Calculated properties

formula, system, functional, remark, result
Cl-loss channel forming SO⁻ in DEA to gaseous SOCl, -, r2SCAN-D4//ωB97X-D3(BJ), not checked against measurements, reaction threshold energy from thermochemistry at 0 K 1.47 eV
polar orthorhombic (Pca21) ZrO2 with La on 12.5% of the cation sites and F on 6.25% of the anion sites, "stress-free, one quasi-random Zr28La4O60F4 cell", HSE06, -, "εr^S (static, mean) 25.7; low-frequency dielectric constant along [100], the long axis, at constant strain 21.9; κ along b (static, fixed strain) 26.7; εcc(0) at fixed strain, c being the polar axis 28.5"
aqueous [Ru(C2H8N2)2(H2O)2]³⁺, "octahedral, doublet, ligand bound by 4 amine N; ligand, in any protonation state: ethylenediamine", ωB97M-V/SMD//B3LYP-D4 with 12 explicit outer waters, -, total charge on the outer waters from IAO population analysis 0.49 e
HN(CH3)2 adsorbed on Ru(10-11), -, rev-vdW-DF2, this method missed its lab check on binding energies, "ΔG_ads (harmonic approximation, 200 °C, 10 Pa) -0.23 eV; ΔG_ads (harmonic approximation, 300 °C, 10 Pa) 0.02 eV; ΔG_ads (harmonic approximation, 400 °C, 10 Pa) 0.27 eV"
"missing O atom with Cl added, near the boundary of amorphous SiO2 on amorphous InGaZnO4 (model 2)", "depth in a-SiO2 = 5.7 Å, relative to interface 1", HSE06, one site in one model, "total spin moment in charge state +1 0.00 μ_B; shortest bond length of the Cl atom, to Si, charge state +1 2.164 angstrom; intrinsic atomic orbital charge, Cl atom, q = +1 -0.11 e"
"Si(100)-(2×1), with one H on each dimer atom", "etch step (*Si)2(*SiH)SiH + HF(g) + H2O(g) → (*Si)2SiHF + *SiH2 + H2O(g) (HF breaking the Si-Si dimer bond, with H2O as the proton's relay), 1.18 nm² cell", transition-state theory on ωB97M-V//r2SCAN+rVV10, r2SCAN+rVV10 missed its lab check on barriers, log10 of the rate constant (s⁻¹) from the adsorbed state at 25 °C -11.4; log10 of the rate constant (s⁻¹) from the adsorbed state at 250 °C -2.0; log10 of the rate constant (s⁻¹) from the adsorbed state at 600 °C 3.0
SiO2, "recoiling O atom, α-quartz structure, bonded to 2 Si, 180-atom cell at 0 K, kicked about 3° off the line of one of its bonds, away from that neighbour, 43° from pointing at a bonded neighbour, 109° from the c axis, on a line that passes 1.1 Å from the Si atom 1.2 Å ahead, one trajectory after a recoil of 18.8 eV", HSE06 on r2SCAN geometries, not checked against measurements, total formation energy of the relaxed residual defects 8.75 eV
amorphous InGaZnO4 with 6.9 OH per nm², "reaction O-H* + Hf(NMe2)4 → O-Hf(NMe2)3* + HNMe2 (Hf(NMe2)4 = tetrakis(dimethylamido)hafnium) at a full inhibitor layer of aniline (bound by aniline + OH* → C6H6N* + H2O; 4.3 per nm²), less one molecule per cell,, 1.16 nm² cell, gas at 10 Pa", transition-state theory on rev-vdW-DF2//r2SCAN+rVV10, not checked against measurements; one patch of a glass that a learned potential made; the slab has a lower form; with estimated vibrations, kB T² d ln k/dT for the reaction from the adsorbed state at 250 °C 0.97 eV; log10(k/s⁻¹) from the adsorbed state at 250 °C -0.4; log10(k_rev/s⁻¹) at 250 °C 7.5; log10 of the reactive sticking coefficient at 250 °C -12.9
"freestanding (111)-oriented Hf0.5Zr0.5O2 thin film 5 cation layers thick, cut from the ferroelectric orthorhombic Pca2_1 phase", "c as the polar axis, Hf layers alternating with Zr layers, each surface carrying 5 adsorbed H2O per 45 Å²", r2SCAN+rVV10, not checked against measurements; includes the effect of the field from its faces' net charge, "excess normal force per unit width per face along the 7.14 Å cell edge (positive in tension) -1.21 N/m; surface excess stress per side of the slab, at right angles to the 7.14 Å cell axis (negative if compressive) -0.15 N/m; excess shear stress abs(σ12) per slab surface (axis 1 along the 7.14 Å lattice vector) 0.34 N/m"
5-layer stack of BN in Ab Bc Ab Ca Ac stacking, "registry given bottom first, anions in caps", rev-vdW-DF2 with spin-orbit coupling, not checked against measurements, calculated bandgap 4.13 eV
clean c(4×4)α-reconstructed GaAs(001) surface, "neutral P atom on As's site, in-plane supercell area 1.28 nm²", r2SCAN+rVV10, -, avg. P-host bond length (top atomic layer) 2.38 angstrom; mean length of the P atom's bonds to the host (in the second atomic layer (a fourfold site)) 2.38 Å; mean length of the P atom's bonds to the host (in the second atomic layer (a fourfold site next to two anions)) 2.41 Å; mean length of the P atom's bonds to the host (in the second atomic layer (a threefold site)) 2.34 Å; mean length of the P atom's bonds to the host (in the second atomic layer (a threefold site next to one anion)) 2.35 Å; mean length of the P atom's bonds to the host (in the fourth atomic layer) 2.36 Å
m-ZrO2, "point defect Pb_Zr, charge-state-specific ground-state geometry", HSE06, not checked against measurements, "formation enthalpy change ΔHf of the defect (q = -2, EF = E_VBM) at -1.5% hydrostatic volumetric strain 298 meV; formation enthalpy change ΔHf of the defect (q = -2, EF = E_VBM) at +1.5% hydrostatic volumetric strain -295 meV; strain-induced shift in formation energy under +2% in-plane biaxial strain on (001), q = -2, EF = E_VBM -652 meV; strain-induced shift in formation energy for charge state q = -2 with EF at the valence band maximum, uniaxial stress along [100], ε = -1% 151 meV; strain-induced shift in formation energy for charge state q = -2 with EF at the valence band maximum, uniaxial stress along [100], ε = +1% -159 meV"
"rhodium (111) surface, bare before adsorption, with 5.4 × 10¹⁴ H atoms/cm² adsorbed", "reaction 1/2 H2(g) → H(surface), 0.75 nm² slab cell", r2SCAN+rVV10, this method missed its lab check; its electronic state is in doubt; r2SCAN+rVV10's magnetism here may be an artefact, "cumulative average reaction energy up to this coverage, starting from zero -0.62 eV; mean energy of reaction for raising the coverage from 4.0 per nm² to this value -0.62 eV"
pair of neutral Be and Mg atoms in vacuum, "lowest-energy electronic solution found, vs. two non-interacting atoms", scalar-relativistic LDA, not checked against measurements, interaction energy at a separation of 0.6 Å 100.3 eV; interaction energy at a separation of 0.7 Å 61.42 eV; interaction energy at a separation of 0.8 Å 39.81 eV; interaction energy at a separation of 0.9 Å 27.36 eV; interaction energy at a separation of 1 Å 19.82 eV; interaction energy at a separation of 1.1 Å 14.94 eV
"freestanding (111)-oriented HfO2 thin film 5 cation layers thick, cut from the ferroelectric orthorhombic Pca2_1 phase", "top and bottom surfaces each losing 1 O per 45 Å² cell and gaining 2 Cl per O lost, polar direction c", LDA on r2SCAN+rVV10 geometries, not checked against measurements, bulk energy of the parent phase with respect to monoclinic P21/c bulk 48.6 meV per cation; vacuum level difference between the polar faces (positive minus negative) -1.83 eV
amorphous InGaZnO_x (In/Ga/Zn molar ratio 1/3/2), "O atom (bonded to 2 Ga and 1 Zn; 3.59 Å from the defect) at an O vacancy (charge +2; the missing O was bonded to 1 In, 1 Ga and 1 Zn; nearest metals In at 2.2 Å, Ga at 2.5 Å, Zn at 2.7 Å, Zn at 3.0 Å and Ga at 3.8 Å)", HSE06 on r2SCAN geometries, such values missed their lab check; a learned potential made the glass; includes a lasting rearrangement of the glass, ¹⁷O QCC (C_Q) 6.49 MHz
the reaction CHC(O)O* → CC(O)O* + H* on Ir(211), -, harmonic transition-state theory on rev-vdW-DF2, this method missed its lab check on barriers; the saddle has no imaginary mode on a rigid slab; the saddle is mainly another motion than the bond's breaking, "log10 kf(200 °C) in s⁻¹ 4.7; log10 kf(300 °C) in s⁻¹ 6.2; log10 kf(400 °C) in s⁻¹ 7.3; log10 of the reverse rate constant in s⁻¹ at 300 °C, per site at unit coverages 0.5"
Mo(N(CH3)2)4 adsorbed on Mo(110), -, r2SCAN+rVV10//rev-vdW-DF2, "the same calculation in rev-vdW-DF2 missed its lab check on binding energies; some starts fell apart, so it may be short-lived", "ΔG_ads (harmonic approximation, 200 °C, 10 Pa) -2.66 eV; ΔG_ads (harmonic approximation, 300 °C, 10 Pa) -2.29 eV; ΔG_ads (harmonic approximation, 400 °C, 10 Pa) -1.93 eV"
monoclinic P21/c ZrO2 with 6.25% cation-site Al doping and 1.56% of O sites vacant for charge compensation, "in-plane lattice fixed to the polar phase's (001) plane at -3% biaxial strain, most stable orientation of this phase, one Zr30Al2O63 special quasirandom structure", r2SCAN+rVV10, not checked against measurements, "εr^S (static, mean) 18.7; static permittivity normal to the film at fixed strain, with its long axis along the film's normal and its twofold axis in the film's plane 15.9; mean electronic dielectric constant 4.81; minimum principal value of the static relative permittivity tensor at fixed strain 15.5; intermediate principal clamped static permittivity ε^S 19.4; largest principal static dielectric constant at fixed strain 21.2"
pair of neutral As and Ru atoms in vacuum, "lowest-energy electronic solution found, vs. two non-interacting atoms", scalar-relativistic r2SCAN, not checked against measurements, interaction energy at a separation of 0.3 Å 9078.0 eV; interaction energy at a separation of 0.35 Å 6058.2 eV; interaction energy at a separation of 0.4 Å 4219.6 eV; interaction energy at a separation of 0.45 Å 3057.7 eV; interaction energy at a separation of 0.5 Å 2194.9 eV; interaction energy at a separation of 0.6 Å 1160.5 eV
Y on W's site in amorphous WN, mean over sites, RPBE on r2SCAN geometries, not checked against measurements; a learned potential made the glass; sites were chosen for an easy hop of the host's atom, E_bind to an adjacent W vacancy (> 0 for attraction) 0.21 eV
layered hexagonal (held flat) AlN with Lu on 16.7% of the cation sites, "clamped to the wurtzite phase's (0001) plane at 0% biaxial strain, one quasi-random Al40Lu8N48 cell", r2SCAN+rVV10, -, mean Bader charge on Al atoms 2.52 e; mean Bader charge on Lu atoms 1.90 e; mean Bader charge on N atoms -2.41 e
elementary step CHCHCH* + * → C2H2* + CH* on Si-terminated CoSi2(111), -, optB88-vdW//rev-vdW-DF2, the same calculation in rev-vdW-DF2 missed its lab check, energy barrier for the surface reaction from the adsorbed initial state 1.34 eV
aqueous reaction CH3C(O)OOH + H16Si10 (SMILES [SiH2]1[SiH]2[SiH2][SiH]3[SiH2][SiH]1[SiH2][SiH]([SiH2]2)[SiH2]3) → CH3COOH + H16OSi10 (SMILES O1[SiH2][SiH]2[SiH2][SiH]3[SiH2][SiH]1[SiH2][SiH]([SiH2]2)[SiH2]3), "1 M in pure H2O, no dissociation, no explicit solvent waters", LC-ωPBE-D3(BJ)/SMD//B3LYP-D4, checked against only a few measurements, G(products) − G(reactants) at 25 °C -456.5 kJ mol⁻¹